Calculated properties

crystal & space group & system & theory & remark & conduction band minimum below the vacuum level [eV] \\
\hline
4H-MnO3Sr & - & (10-11) face, SrO2 (out of SrO3) termination above Sr, from the bulk band edges & r²SCAN+U & - & 2.6 \\
double perovskite MoNiO6Sr2 & I4/m, tetragonal & (101) face, a half layer of Ni termination above O, from the bulk band edges & r²SCAN+U & - & 2.4 \\
Gd5La3O12 & I212121, orthorhombic & (111) face, 3 O termination above 6 O, from the bulk band edges & HSE & - & 1.1 \\
AsO4Rb3 & Pnma, orthorhombic & (010) face, Rb termination above O, from the bulk band edges & r²SCAN & - & 0.1 \\
O9Sc2V4 & P2/c, monoclinic & (010) face, 3 O termination above 4 O, from the bulk band edges & r²SCAN+U & - & 4.2 \\
HgMg2Se4Zn & I-42m, tetragonal & (110) face, Se termination above 2 Mg, from the bulk band edges & r²SCAN+rVV10 & - & 4.3 \\
Nd2Pt2O7 & Fd-3m & (331) surface, ending in O over 2 Pt (out of NdPt3), O and O, from the bulk band edges & r²SCAN & 4f levels left out & 4.2 \\
Ba2La2O12W2Zn & R-3, rhombohedral & (01-12) face, O termination above La, from the bulk band edges & r²SCAN & - & 1.7 \\
Ca2NiO6Ru & C2/m, monoclinic & (001) face, a half layer of Ni termination above O, from the bulk band edges & r²SCAN & - & 4.3 \\
BaSr3O4 & Pm-3m & (100) surface, ending in BaSrO2 over Sr2O2, from the bulk band edges & r²SCAN & - & -0.2 \\
Ho2O2S & P-3m1 & (0001) surface, ending in O over Ho, from the bulk band edges & HSE & 4f levels left out & 1.8 \\
C24H18CuN2O8 & P-1 & (100) surface, ending in H (out of C2H2) over O, C, 2 H (out of CH2), half a plane of C, C (out of CH2), O, C2H (out of C2H2) and C2O, from the bulk band edges & r²SCAN+rVV10 & - & 4.4 \\
BiCuPtS3 & P212121 & (100) surface, ending in Bi over Cu, 3 S, Bi, 2 Pt, Cu and 3 S, from the bulk band edges & HSE & - & 2.4 \\
BaO4Sr & C2/m, monoclinic & (010) face, BaO4Sr termination above BaO4Sr, from the bulk band edges & r²SCAN & - & 0.3 \\
BeGeAs2 & I-42d & (110) surface, ending in As over BeGe, from the bulk band edges & r²SCAN & - & 4.3 \\
F6LaRh & R-3, rhombohedral & (01-12) face, F termination above 2 F, from the bulk band edges & HSE & - & 3.2 \\
half-Heusler AuErSn & F-43m, cubic & (110) face, AuErSn termination above AuErSn, from the bulk band edges & HSE & 4f levels left out & 3.9 \\
α-MgO4S & - & (110) face, O termination above S and 2 O, from the bulk band edges & HSE & - & 3.9 \\
AuKS5 & Ibam, orthorhombic & (010) face, a half layer of K termination above AuS2, from the bulk band edges & r²SCAN & - & 2.5 \\
Ca6SSe5 & C2/m, monoclinic & (010) face, Ca2Se2 termination above Ca2SeS, from the bulk band edges & HSE & - & 2.5 \\
O10Sn4Ti & P-1, triclinic & (112) face, 5 O termination above Ti2Sn8O10, from the bulk band edges & HSE & - & 5.0 \\
La3VO5(OH)3 & P21/m & (121) surface, ending in H (out of VO2H) over O (out of O2H), OH (out of O2H), 4 O, VO2 (out of VO2H) and 3 La, from the bulk band edges & HSE & - & 1.3 \\
Cu2CdSiS4 & Pmn21 & (120) surface, ending in CuS over CdS and S, from the bulk band edges & HSE & - & 3.4 \\
C2MgMnO6 & R-3, rhombohedral & (01-12) face, a half layer of O termination above a half layer of C2O2, a half layer of O and MgMn, from the bulk band edges & HSE & - & 2.3 \\